r2SCAN predicts that palladium at a Σ = 7 (111) twist boundary in an fcc copper bicrystal (one solute per 1.16 nm² of GB, occupying the Cu site that is most compressed) (remark: this method missed its lab check) has an E_seg vs. substitutional solute in bulk Cu (E_seg < 0: segregation favored) of 0.03 eV.

RPBE predicts that Pd at the coincidence interface of Cu(001) with TiN(001) (one solute atom per 0.83 nm², matched at 13:9 surface cells, rotated by 33.7°, TiN strained by 1.5% and 1.5%) (remark: not checked against measurements; an idealized interface, with no sites tried inside the TiN) has a segregation energy at the most stable site, relative to a substitutional site in bulk Cu (negative = favorable segregation) of -0.32 eV.

r2SCAN gives Zr at the Cu(111)/B1-TaN(111) CSL interface (Ta termination) (solute occupying the most compressed Cu site, one per 0.72 nm², surface cells matched 13:9, rotated by 13.9°, TaN strained -2.3% and -2.3%) (remark: not checked against measurements; an idealized interface, with no sites tried inside the TaN; the partner has distorted) an E_seg vs. substitutional solute in bulk Cu (E_seg < 0: segregation favored) of 0.14 eV.

RPBE predicts that Mo segregated to the coincidence interface between Cu(111) and Ru(0001) (one solute per 0.72 nm² of interface, lattice-matched at 13:12 surface cells with a 16.1° twist, mismatch strain of -2.7% and -2.7% taken up by Ru) (remark: not checked against measurements; an idealized interface, with no sites tried inside the Ru) has a segregation energy at the most stable site, relative to a substitutional site in bulk Cu (negative = favorable segregation) of -1.25 eV.

RPBE gives interfacial Ga in the coincidence cell of Cu(111) on Ta-terminated trigonal Ta2N(0001) (area per solute 0.72 nm², supercell with 13:9 surface cells, rotation angle 13.9°, in-plane strains in Ta2N of -1.2% and -1.2%) (remark: not checked against measurements; an idealized interface, with no sites tried inside the Ta2N) a segregation energy at the most stable site, relative to a substitutional site in bulk Cu (negative = favorable segregation) of -0.14 eV.